Calculated properties

Within r²SCAN+rVV10, a short-circuited metal-insulator-metal stack (metal: Pt(111), insulator: wurtzite AlN(0001)) (8 cation planes thick, fcc Pt strained to fit the film, abrupt single-domain model, with 1 N removed and 1 O added for each outermost cation at its top interface, polarized toward the top interface, at the interface that the polarization points toward) (remark: not checked against measurements; an electrode reconstructed) is found to have an interface distance d from the film's terminal cations to the electrode's first atomic layer of 2.02 Å, an electrode rumpling (first atomic layer) of 0.11 Å, a Bader charge per unit area of the electrode half nearer the interface of -13.20 e/nm², a mean Bader charge q<sub>Bader</sub> of the film's outermost O of -1.73 e and a Δz<sub>max</sub> of the film's O beyond its outermost cations of -1.02 Å.